DFT results

Crystal, Symmetry, System, Functional, Remark, Result
Mn2CoGa, F-43m, "Ti substituting for Co, 1 in 8", r2SCAN+rVV10, doubtful, density of states within about 0.4 eV of the Fermi level 0.545 states/eV per atom; spin polarisation near the Fermi level -12.43 %; net spin moment of the cell 59.88 μB; largest spin moment on one atom 3.625 μB
MnNi14Sn, P4/mmm, -, SOGGA, -, density of states within about 0.4 eV of the Fermi level 1.379 states/eV per atom; spin polarisation near the Fermi level -40.25 %; largest spin moment on one atom 3.194 μB
Zr6PdBi2, P31m, "Sn substituting for Bi, 1 in 6", GGA-PBEsol, -, density of states within about 0.4 eV of the Fermi level 0.802 states/eV per atom
D022 VAl3, I4/mmm, "Sr replacing vanadium, 1 in every 9 substituted", r2SCAN+SOC, -, density of states within about 0.4 eV of the Fermi level 0.292 states/eV per atom
Mg2ZrFeRh4, P4/mmm, "In replacing Mg (site 2 of 2), 1 in every 8 substituted", r²SCAN, -, density of states within about 0.4 eV of the Fermi level 0.238 states/eV per atom; spin polarisation near the Fermi level 3.50 %; net spin moment of the cell 17.5 μB; largest spin moment on one atom 3.510 μB
Ni7GaP2, I4/mmm, -, DFT-LDA, -, density of states within about 0.4 eV of the Fermi level 0.544 states/eV per atom
NbMoSeTe3, P3m1, "Ta substituting for Nb, 1 in 4", r²SCAN, -, density of states within about 0.4 eV of the Fermi level 0.331 states/eV per atom; spin polarisation near the Fermi level -17.24 %; net spin moment of the cell 3.302 μB; largest spin moment on one atom 0.596 μB
MoP, P3m1, "Ge replacing Mo, 1 in every 18 substituted", r2SCAN+SOC, -, density of states within about 0.4 eV of the Fermi level 0.412 states/eV per atom
Ti5Si, R32, "neutral vacancy on the Si sublattice, 24 atoms per supercell", r²SCAN, -, density of states within about 0.4 eV of the Fermi level 1.002 states/eV per atom
RhNi5In3Sn3, Pmm2, "neutral vacancy on the In sublattice (next to 3 In and 6 Ni), 24 atoms per supercell", HSE, -, density of states within about 0.4 eV of the Fermi level 0.390 states/eV per atom
BaAu11Zn, P-1, "neutral vacancy on the Au sublattice (next to 11 Au, 1 Ba and 1 Zn), 26 atoms per supercell", r²SCAN, -, density of states within about 0.4 eV of the Fermi level 0.263 states/eV per atom
La6In2O, Fm-3m, -, GGA-PBEsol, -, density of states within about 0.4 eV of the Fermi level 1.117 states/eV per atom
Cu3Au-type TiIr3, -, "Au replacing Ir, 1 in every 24 substituted", r²SCAN, -, density of states within about 0.4 eV of the Fermi level 0.658 states/eV per atom
Ba2Ti2O5, P4/mmm, "neutral vacancy on the Ti sublattice, 36 atoms per supercell", r²SCAN, -, density of states within about 0.4 eV of the Fermi level 0.319 states/eV per atom
Ba3Cu3Si2, R-3m, "neutral Cu-on-Si antisite, 32 atoms per supercell", r2SCAN+SOC, -, density of states within about 0.4 eV of the Fermi level 0.451 states/eV per atom
A15 V3Pd, Pm-3n, -, mBEEF, -, density of states within about 0.4 eV of the Fermi level 1.260 states/eV per atom
Ba2MgAg3Sn4, C222, "Bi replacing Sn (site 1 of 3), 1 in every 12 substituted", r²SCAN, -, density of states within about 0.4 eV of the Fermi level 0.406 states/eV per atom
fluorite-type PtSn2, -, "Al replacing Sn, 1 in every 16 substituted", OFR2, -, density of states within about 0.4 eV of the Fermi level 0.337 states/eV per atom
Ba5TaN4F2, Cm, "S replacing N (4-fold site), 1 in every 12 substituted", BEEF-vdW, -, density of states within about 0.4 eV of the Fermi level 0.233 states/eV per atom
α-NbPd3, -, "Cd replacing Nb, dopant: Cd, 11.1%", r²SCAN, -, density of states within about 0.4 eV of the Fermi level 0.476 states/eV per atom
Mg3IrZn8, Cm, -, HSE, -, density of states within about 0.4 eV of the Fermi level 0.180 states/eV per atom
Hf4Nb2Al3C3, C2/c, "neutral vacancy on the C sublattice (site 2 of 2), 24 atoms per supercell", r²SCAN, -, density of states within about 0.4 eV of the Fermi level 0.472 states/eV per atom
Y2Ir3Ga, R-3m, "neutral Y-on-Ga antisite, 48-atom cell", GGA-PBEsol, -, density of states within about 0.4 eV of the Fermi level 0.620 states/eV per atom
rock-salt ScSe, Fm-3m, "Pd replacing Sc, 1 in every 16 substituted", DFT-LDA, -, density of states within about 0.4 eV of the Fermi level 0.613 states/eV per atom
Pt9Sn2Sb, P4/mmm, -, GGA-PBEsol, -, density of states within about 0.4 eV of the Fermi level 0.480 states/eV per atom
PtCu, I41/amd, "neutral vacancy on the Pt sublattice, 32 atoms per supercell", r²SCAN, -, density of states within about 0.4 eV of the Fermi level 0.775 states/eV per atom
AuCu3Al2, C2/c, -, r²SCAN, -, density of states within about 0.4 eV of the Fermi level 0.205 states/eV per atom
WRh5, Amm2, -, HSE, -, density of states within about 0.4 eV of the Fermi level 0.785 states/eV per atom
Au7CuAl2, I4/mmm, "neutral Cu-on-Al antisite, 30 atoms per supercell", r2SCAN+D3(BJ), -, density of states within about 0.4 eV of the Fermi level 0.299 states/eV per atom
Ga3Al4N3As4, Imm2, -, r2SCAN-L, -, density of states within about 0.4 eV of the Fermi level 0.113 states/eV per atom
V5RuGe2, P-4m2, -, HSE, -, density of states within about 0.4 eV of the Fermi level 0.397 states/eV per atom
CoNiCu2, P3m1, -, optB88-vdW, -, density of states within about 0.4 eV of the Fermi level 0.884 states/eV per atom; spin polarisation near the Fermi level -55.92 %; largest spin moment on one atom 1.559 μB